First-principles data

[rev-vdW-DF2//r2SCAN+rVV10] (100) surface of HfF4, reaction Hf* + 4 F* + 4 HCOOH(g) → Hf vacancy + Hf(HCOO)4(g) + 4 HF(g) at a top Hf atom (originally bonded to 6 F), simulation cell with a 1.52 nm² cross-section parallel to the surface (remark: r2SCAN+rVV10 missed its lab check on which materials etch): overall ΔE per removed atom = 3.61 eV
[optB88-vdW//rev-vdW-DF2] Al(Me-amd)I* → Al(Me-amd)* + I* on the Al/Sc-terminated Al3Sc(111) surface, Me-amd: N,N'-dimethylacetamidinate (remark: this method puts whole depositions too far uphill): ΔE_rxn (species adsorbed separately) = 0.08 eV
[B2GP-PLYP-D3(BJ)//ωB97X-D3(BJ)] gas-phase electron-impact dissociative ionization WF2Cl2 + e⁻ → F⁺ + WFCl2 + 2e⁻ (remark: not checked against measurements): 0 K thermochemical limit for the reaction = 22.40 eV
[a collision-limit estimate on ωB97M(2)//PBE0-D3(BJ)] gas-phase reaction Mo(NtBu)2(OH)2 → Mo(NtBu)2(OH) + OH (remark: not checked against measurements): upper limit of log10 k∞ (k∞ in s⁻¹) at 200 °C = -28.5, upper limit of log10 k∞ (k∞ in s⁻¹) at 300 °C = -20.3, upper limit of log10 k∞ (k∞ in s⁻¹) at 400 °C = -14.5